## reaction Si3H8* → SiH3SiH2SiH2* + H* on Si-terminated CoSi2(111) precovered with 2.7 Me-amd per nm², 1.49 nm² cell, Me-amd: N,N'-dimethylacetamidinate
harmonic transition-state theory on rev-vdW-DF2 results
remark: this method missed its lab check on clean surfaces' barriers; the layer has a lower arrangement that the search missed
base-10 logarithm of the forward reaction rate constant in s⁻¹ at 200 °C: 4.4
base-10 logarithm of the forward reaction rate constant in s⁻¹ at 300 °C: 5.6
base-10 logarithm of the forward reaction rate constant in s⁻¹ at 400 °C: 6.5
log10 of the reactive sticking coefficient at 300 °C, neglecting site blocking by the layer: -7.1

## the reaction CH3CH* → CH3* + CH* on Al/Ru-terminated RuAl(110)
harmonic transition-state theory on RPBE//rev-vdW-DF2 results
base-10 logarithm of the forward reaction rate constant in s⁻¹ at 200 °C: 3.8
base-10 logarithm of the forward reaction rate constant in s⁻¹ at 300 °C: 5.5
base-10 logarithm of the forward reaction rate constant in s⁻¹ at 400 °C: 6.8
log10 of the backward rate constant in site⁻¹ s⁻¹ at 300 °C and unit coverages: 2.5

## decomposition of surface-bound Al(CH2CHCH2)(CH3) to surface-bound Al(CH2CHCH2) and CH3 on aluminum-terminated Ni2Al3(10-11)
harmonic transition-state theory on rev-vdW-DF2 results
remark: this method missed its lab check on barriers; the barrier may be too low, as DFT didn't follow the whole path
base-10 logarithm of the forward reaction rate constant in s⁻¹ at 200 °C: 5.2
base-10 logarithm of the forward reaction rate constant in s⁻¹ at 300 °C: 6.4
base-10 logarithm of the forward reaction rate constant in s⁻¹ at 400 °C: 7.3
log10 of the backward rate constant in site⁻¹ s⁻¹ at 300 °C and unit coverages: 4.4

## reaction HfCp2Cl2* → Hf(cyclo[CCHCHCHCH])CpCl2* + H* on Si-terminated HfSi(210) (axes b < c < a)
harmonic transition-state theory on RPBE//rev-vdW-DF2 results
base-10 logarithm of the forward reaction rate constant in s⁻¹ at 200 °C: 3.0
base-10 logarithm of the forward reaction rate constant in s⁻¹ at 300 °C: 4.7
base-10 logarithm of the forward reaction rate constant in s⁻¹ at 400 °C: 5.8
log10 of the reaction probability per gas-surface collision at 300 °C: -12.1

## reaction Ni(CH2CHCH2)(Cp)* → Ni(CH2CHCH)(Cp)* + H* on Ni/Si-terminated NiSi(111) precovered with 4.3 I per nm², 1.16 nm² cell
harmonic transition-state theory on optB88-vdW//rev-vdW-DF2 results
remark: the same calculation in rev-vdW-DF2 missed its lab check on clean surfaces' barriers; the layer rearranges into a higher form than its reference, and a lower one may exist; may be too fast, as any rise to the separated fragments isn't counted
base-10 logarithm of the forward reaction rate constant in s⁻¹ at 200 °C: 3.9
base-10 logarithm of the forward reaction rate constant in s⁻¹ at 300 °C: 5.6
base-10 logarithm of the forward reaction rate constant in s⁻¹ at 400 °C: 6.9

## reaction SiH3CH3* → CH3* + SiH3* on Si-terminated tetragonal MoSi2(112) precovered with 6.5 CH3 per nm², 1.24 nm² cell
harmonic transition-state theory on optB88-vdW//rev-vdW-DF2 results
remark: the same calculation in rev-vdW-DF2 missed its lab check on clean surfaces' barriers; the surface itself rearranges; the layer rearranges into a lower form than its reference; the layer has a lower arrangement that the search missed; the barrier may be far too high, as the path may not begin at the reactant's lowest pose; counts from the reactant's rearranged layer; the top may be too high, as its layer is in a higher form than the reactant's; may include a further rebuilding of the surface
base-10 logarithm of the forward reaction rate constant in s⁻¹ at 200 °C: -22.1
base-10 logarithm of the forward reaction rate constant in s⁻¹ at 300 °C: -16.4
base-10 logarithm of the forward reaction rate constant in s⁻¹ at 400 °C: -12.4

## reaction Ru(CH2CHCHCH2)(PhEt)* → Ru(cyclo[C(CHCH3)CHCHCHCHCH])(CH2CHCHCH2)* + H* on Ru(0001) precovered with 0.6 PhEt per nm², 1.59 nm² cell, PhEt: ethylbenzene
harmonic transition-state theory on rev-vdW-DF2 results
remark: this method missed its lab check on clean surfaces' barriers; a bond is so stretched that an adsorbate may be little more than its pieces; the barrier may be far too high, as the path may not begin at the reactant's lowest pose; may be too fast, as any rise to the separated fragments isn't counted
base-10 logarithm of the forward reaction rate constant in s⁻¹ at 200 °C: 7.6
base-10 logarithm of the forward reaction rate constant in s⁻¹ at 300 °C: 8.4
base-10 logarithm of the forward reaction rate constant in s⁻¹ at 400 °C: 9.0

## the reaction CH3CH(CH3)OH* → CH3CH(CH2)OH* + H* on Ir(111) precovered with 2.9 CH2CHCH2 per nm², 1.03 nm² cell
harmonic transition-state theory on rev-vdW-DF2 results
remark: this method missed its lab check on clean surfaces' barriers; the layer rearranges into a higher form than its reference, and a lower one may exist; may be too fast, as any rise to the separated fragments isn't counted
base-10 logarithm of the forward reaction rate constant in s⁻¹ at 200 °C: 4.3
base-10 logarithm of the forward reaction rate constant in s⁻¹ at 300 °C: 5.6
base-10 logarithm of the forward reaction rate constant in s⁻¹ at 400 °C: 6.6